Calculated properties

* AgFeRh4AlGa (I-4m2): r2SCAN meta-GGA (remark: doubtful: it includes the strain energy of another functional's geometry) ΔE_mix vs. P4/mmm AgFeRh4Al2 and P4/mmm AgFeRh4Ga2 -0.902 meV per atom
* ordered AgFeRh4Al1.5Ga0.5 (I4/mmm, #139): DFT (PBEsol) ΔE_mix vs. P4/mmm AgFeRh4Al2 and P4/mmm AgFeRh4Ga2 1.867 meV per atom, polycrystalline Poisson's ratio ν (Hill average) 0.339, polycrystalline longitudinal sound velocity 5.605 km/s, polycrystalline shear wave velocity 2.770 km/s, Debye temperature ΘD from the average sound velocity 386.9 K
* Ag2Fe2Rh8AlGa3 (I4/mmm): DFT (PBEsol) ΔE_mix vs. P4/mmm AgFeRh4Al2 and P4/mmm AgFeRh4Ga2 -3.453 meV per atom, polycrystalline Poisson's ratio ν (Hill average) 0.346, polycrystalline longitudinal sound velocity 5.396 km/s, polycrystalline shear wave velocity 2.621 km/s, Debye temperature ΘD from the average sound velocity 366.3 K